Calculated properties

Task: estimate the transition-state theory on rev-vdW-DF2//r2SCAN+rVV10 (no better than guessing on published processes) result for the initial uptake of bis(tert-butylimido)bis(dimethylamido)molybdenum with no inhibitor on bare Ru(0001) surface relative to amorphous SiO2 with 4.1 OH nm⁻² (precursor pressure at the surface 10 Pa) (remark: this method missed its lab check on sticking probabilities; first steps on ideal surfaces, not a film's selectivity; one patch of a glass that a learned potential made; the slab has a lower form; this approach missed its lab check on selectivity; uptake on Ru(0001) may be too high; uptake on SiO2 may be too high).
Answer: base-10 logarithm of the uptake rate on Ru(0001) relative to SiO2 at 150 °C 0.0, base-10 logarithm of the uptake rate on Ru(0001) relative to SiO2 at 250 °C 0.0 and base-10 logarithm of the uptake rate on Ru(0001) relative to SiO2 at 350 °C 0.0